Simulation summary

[GGA-PBEsol] Sn2TeSe6, neutral Se-on-Sn antisite in a sheet, 27-atom cell: CBM depth below vacuum = 5.02 eV
[HSE12s+SOC] ScAsTe in P4/nmm, (100) surface, 3.9 Å film (remark: doubtful: this k-mesh is coarse for a metal): CBM depth below vacuum = 4.84 eV
[HSE06 hybrid DFT] Ti₂RuNiSb₂(1 1 0) slab in I-42d, 6.3 Å film: CBM depth below vacuum = 3.86 eV
[HSE06 hybrid DFT] CoTeMoO6 in P21212, sheet, 1 layer (remark: not the ground state): CBM depth below vacuum = 4.49 eV
[HSE06 hybrid DFT] Mg₂PbS₃(11-20) slab in P-3m1, 9.5 Å film: CBM depth below vacuum = 3.36 eV
[GGA-PBEsol] double perovskite Ca₂AlNbO₆(0 1 0) slab, 8.1 Å film: CBM depth below vacuum = 3.16 eV
[GGA-PBEsol] GaAl₂P₃(1 1 0) slab in Cmc2₁, 7.6 Å film: CBM depth below vacuum = 3.91 eV
[r2SCAN+SOC] GaAl2As3 in Pmn21, (100) surface, 8.0 Å film: CBM depth below vacuum = 4.09 eV
[r2SCAN meta-GGA] barium chromate (BaCrO₄) in I4₁/amd, (1 1 0) surface plane, 5.6 Å film: CBM depth below vacuum = 4.05 eV
[HSE06 hybrid DFT] CsCuF3 in P4/mbm, (101) surface, 8.4 Å film: CBM depth below vacuum = 3.79 eV
[HISS] BaMgAsF, film, in (100) orientation,, about 11 Å thick (on the ordered crystal's own axes): CBM depth below vacuum = 2.17 eV
[HSE06 hybrid DFT] CsPb₂F₅(1 0 0) slab in I4/mmm, 9.4 Å film (remark: doubtful: the cells may differ in a second way, such as a distortion that only some of them made, so their differences needn't come from the stated change): CBM depth below vacuum = 0.88 eV